Calculated properties

We ran r²SCAN+rVV10 on the band of the rock of CH3 bonded to Si (the higher in wavenumber of 2 such; 2 modes per cell) at the reacting site after the step SiMe2(NMe2)2 → SiMe2(NMe2)* + NMe2* on (0001)-oriented α-Al2O3 with a bare surface (1.4 nm² surface cell) (remark: such values missed their lab check in r2SCAN+rVV10; other bonds also changed, which the equation doesn't show; the product may have lower forms) and found that its harmonic wavenumber of the lowest mode in the band is 860 cm^-1, its harmonic frequency ω of the band's highest-frequency mode is 874 cm^-1, its harmonic wavenumber for polarization perpendicular to the surface is 860 cm^-1 and its harmonic wavenumber for an electric field parallel to the surface is 868 cm^-1. We ran HSE06 on r²SCAN geometries on an In atom (bonded to 5 O; 3.39 Å from the defect) at an O vacancy holding one H (charge +1; as H on metal; the missing O was bonded to 3 In and 1 Zn; nearest metals In at 2.1 Å, In at 2.2 Å, In at 2.6 Å, Zn at 3.3 Å and In at 3.4 Å) in amorphous In-Zn oxide (In:Zn = 5:1) (remark: such values missed their lab check, which had only other elements; a learned potential made the glass) and found that its ¹¹⁵In quadrupole coupling C_Q (eQV_zz/h) is 280 MHz. We ran r²SCAN with a full core hole on an O atom (neighbours Zn at 1.83 Å (which has 3 O), Zn at 1.90 Å (4 O), Zn at 1.98 Å (4 O); 2.98 Å from the defect) at an O vacancy (charge +2; the missing O was bonded to 4 Zn; nearest metals Zn at 1.9 Å, Zn at 2.1 Å, Zn at 2.4 Å, Zn at 3.0 Å and Zn at 3.3 Å) in amorphous gallium zinc oxide with an atomic Ga:Zn ratio of 1:2 (convolved with a 1 eV broadening function, energies calibrated on the observed peak of ZnO) (remark: such values missed their lab check; a learned potential made the glass) and found that its E_onset (O K-edge, σ = 0.25 Mb) is 531.18 eV, its centroid energy of the O K-edge absorption spectrum between 528 and 548 eV is 538.69 eV, its E_peak (O K-edge XAS, peak 1 of 4) is 534.2 eV, its O K-edge absorption peak energy (2nd of 4 peaks) is 536.1 eV, its O K-edge absorption peak energy (3rd of 4 peaks) is 542.0 eV and its E_peak (O K-edge XAS, peak 4 of 4) is 546.1 eV. When a La-for-Hf substitution adjacent to a vacant O site in ordered Hf0.5Zr0.5O2 (Pc, No. 7) (polar orthorhombic phase, Hf and Zr in alternate (001) planes, charge +1, on the O site with 2 Hf at 2.04 to 2.13 Å and 1 Zr at 2.17 Å, atom: Hf with 6 O at 1.99 to 2.23 Å, 2.4 Å from the defect) is calculated with DFT (r2SCAN), the ground-state q_Bader(Hf) is 2.60 e and the defect-induced change in the Bader charge on hafnium is -0.06 e. We ran rev-vdW-DF2 on the band of the C-H stretch of CH3 bonded to Ga and Mo (the higher in wavenumber of 2 such; one mode per cell) at the reacting site after the step GaMe3 → GaMe2* + Me* on Mo(110) with no preadsorbed species (1.1 nm² surface cell) (remark: not checked against measurements; the product may have lower forms) and found that its IR intensity per cell from the dynamic dipole normal to the surface is 3.8 km/mol. We ran r²SCAN+rVV10 on the etch step NF3(g) → F (on 1 Ge) + NF2 (on 1 O) (NF3 breaking its N-F bond) on pristine rutile GeO2(110) (cell area 1.07 nm²) (remark: sensitive to the slab's thickness; so low a frequency is only rough) and found that its transition-state imaginary frequency ν‡ (lower limit) is 108 cm^-1. When a Hf-for-Zr substitution adjacent to an Y-for-Zr substitution in monoclinic ZrO2 (P21/c, No. 14) (charge -1, atom: Hf with 7 O at 2.06 to 2.23 Å, part of the defect) is calculated with PBEsol ΔSCF on r²SCAN geometries (remark: such values missed their lab check, which had only other elements; the frozen core may make Hf's shifts 10 to 20% too large), the Hf 4f BE shift referenced to the hafnium-on-zirconium defect with charge 0 is -0.17 eV. When SiH4* → SiH3* + H* on Si-precovered Co/Si-terminated CoSi(100) (13.7 Si/nm²) (supercell area of 1.17 nm²) is calculated with optB88-vdW//rev-vdW-DF2 (remark: the same calculation in rev-vdW-DF2 missed its lab check on clean surfaces' barriers; it binds differently on the clean surface; the clean surface's value is doubtful), the ΔEa,app (covered − clean), with gas-phase reference states is 1.34 eV. When a recoil event initiated on the nitrogen sublattice of Si3N4 (β-Si3N4, PKA on a threefold axis and bonded to 3 Si, 182-atom supercell, 0 K, recoil direction ~3° from [10-10], 6° from the direction to a bonded neighbor, impact parameter 0.2 Å with the Si atom 1.7 Å ahead, single trajectory, recoil energy 46.9 eV) is calculated with r²SCAN molecular dynamics, the distance of the primary knock-on atom (PKA) from its initial position at 294.29 fs is 2.02 angstrom. We ran RPBE + transition-state theory with r²SCAN vibrations on the Si adatom on the Si-terminated (001) surface of MnP-type PdSi (most stable termination, unreconstructed) (remark: the same calculation in r2SCAN missed its lab check on pure metals' adatoms; its lowest form is Si vacancy plus 2 × Si adatom; a lower path may exist; a lower form of the defect may exist; may depend on the cell's size; this ideal face wouldn't be stable in equilibrium; an unusually large prefactor, for which the harmonic approximation is untested) and found that its log10 of the defect diffusion coefficient in cm²/s at 300 °C perpendicular to [010] is -9.2. We ran RPBE//r²SCAN+rVV10 on the reaction Hf(N2H4)* + 4 F* → Hf vacancy + HfF4(N2H4)(g) at a top Hf atom (originally bonded to 6 F) on HfF4(100) (1.52 nm² supercell) (remark: not checked against measurements) and found that its E_des of the etch product is 0.81 eV. We ran rev-vdW-DF2 on the band of the bend of CH bonded to two C and Ru (mixed with the C-C stretch of CH bonded to two C and Ru; the highest in wavenumber of 3 such; 2 modes per cell) at the reacting site before the step O-Ru(EtCp)* + N2H4 → O-Ru(NHNH2)* + EtCpH (earlier: Ru(EtCp)(dmpd) binds at O-H and loses dmpd as Hdmpd; dmpd = 2,4-dimethylpentadienyl) on α-cristobalite SiO2(101) surface with 4.9 single silanol groups per nm² (1.6 nm² surface cell) (remark: such values missed their lab check in r2SCAN+rVV10) and found that its intensity-weighted average harmonic wavenumber is 1190 cm^-1. We ran r²SCAN ΔSCF on an O atom (bonded to 4 Hf at 2.09 to 2.49 Å; 3.9 Å from the defect's centre; 4.2 Å into the amorphous HfO2 from the electrode's outer plane) at interstitial O (1.2 Å outside the electrode's outer plane) in a stack of non-crystalline HfO2 confined between the (001) faces of two Ti3AlC electrodes (remark: atoms' shifts narrowly missed their lab check; one small model of the interface; includes a wider rearrangement of the stack; the stack's own moments are left out) and found that its O 1s BE shift vs. the same atom without the defect is 0.48 eV. We ran DFT (PBEsol) on the band of the rock of SiH3 bonded to Ge (mixed with the rock of SiH3 bonded to Si; 2 modes per cell) at the reacting site after the step Si2H6(g) → SiH3* + SiH3* (at two bonded surface atoms (bare Si and bare Ge)) on H/Si(110) (H-capped everywhere but the reacting site) (1.3 nm² surface cell) (remark: not checked against measurements; the product may have lower forms) and found that its IR intensity per cell from the dynamic dipole normal to the surface is 1.0 km/mol. When one impact of a neutral 5 eV Cl atom on uncovered (-111) face of HfO2 in the monoclinic phase (normal incidence, impact parameters 0.80 Å to O (1.2 Å deep) and 1.59 Å to Hf (1.2 Å deep), slab at 0 K, depth measured from the topmost host atom, positive inward) is calculated with r²SCAN molecular dynamics (remark: one trajectory, not a mean), the instantaneous separation r between the projectile and its nearest neighbour at 1.3 fs is 3.73 angstrom, the instantaneous separation r between the projectile and its nearest neighbour at 13.1 fs is 3.24 angstrom, the instantaneous separation r between the projectile and its nearest neighbour at 24.7 fs is 2.79 angstrom, the instantaneous separation r between the projectile and its nearest neighbour at 36.2 fs is 2.42 angstrom, the instantaneous separation r between the projectile and its nearest neighbour at 52.1 fs is 2.10 angstrom and the instantaneous separation r between the projectile and its nearest neighbour at 59.9 fs is 2.08 angstrom. When an Al-for-Y substitution adjacent to an Al-for-Y substitution in cubic Y2O3 (most stable geometry for each charge state) is calculated with DFT (r2SCAN) (remark: the supercell may bias an open shell's anisotropy; unreliable, as a carrier is only weakly bound; not checked against measurements), the minimum dE_f/dε over defect orientations for biaxial tensile strain in the (001) plane, q = -1, EF at the VBM is 163 meV/%, the max. slope of formation energy vs. (001) biaxial tensile strain across orientational variants of the defect, q = -1, EF = VBM is 302 meV/%, the strain derivative of the defect formation energy for uniaxial stress along [110] (tensile strain positive), charge state -1, EF at the VBM, minimum over defect orientations is 31 meV/% and the max ∂E_form/∂ε for [110] uniaxial stress, tension positive, maximum taken over orientations, charge state q = -1, εF = VBM is 167 meV/%.